Simulation summary

Sr20Ag33 in Cm | r²SCAN+rVV10 | net spin moment 0.00 μB/atom
cubic LiAc<sub>3</sub>GeTe<sub>3</sub> in I4<sub>1</sub>32, no. 214 | r²SCAN+rVV10 | net spin moment 0.00 μB/atom
Nb49Ge23 in Pm | r2SCAN | net spin moment 0.00 μB/atom
Mg3ZnO4 in P63mc | HSE06 | net spin moment 0.00 μB/atom
orthorhombic CuBe<sub>2</sub>AlTe<sub>4</sub> in Pmn2<sub>1</sub>, no. 31 | r²SCAN+rVV10 | net spin moment 0.00 μB/atom
triclinic Ga<sub>8</sub>Ti<sub>7</sub>WO<sub>28</sub> in P1, no. 1 | HSE06 (remark: the magnetic order is undecided) | net spin moment 0.05 μB/atom
WSi2P4 in P21/m | r2SCAN | net spin moment 0.00 μB/atom
Heusler MgNi<sub>2</sub>Sb | r2SCAN | net spin moment 0.00 μB/atom
cubic LiCuAl<sub>2</sub> in F-43m, no. 216 | PBEsol | net spin moment 0.00 μB/atom
Cd4In2Te7 in C2 | HSEsol | net spin moment 0.00 μB/atom
trigonal Cs<sub>5</sub>Pd<sub>7</sub>Sc<sub>5</sub>Te<sub>19</sub> in P3m1, no. 156 | r²SCAN+rVV10 | net spin moment 0.00 μB/atom
tetragonal NiTl<sub>3</sub> in P4<sub>2</sub>/mnm, no. 136 | r2SCAN | net spin moment 0.00 μB/atom
cubic Y<sub>6</sub>Ni<sub>16</sub>SnGe<sub>6</sub> in Fm-3m, no. 225 | r2SCAN | net spin moment 0.00 μB/atom
RbSr2Y2Ge2O8(AsO4) in I41/acd | HSE06 | net spin moment 0.00 μB/atom
orthorhombic LuNiB<sub>4</sub> in Pbam, no. 55 | r2SCAN | net spin moment 0.00 μB/atom
Ta3Ag2Au2 in I4/mmm | r2SCAN | net spin moment 0.00 μB/atom